First-principles data

Task: estimate the DFT-r2SCAN result for K2TeO4 (No. 121).
Answer: mean electron mass 0.77 m_e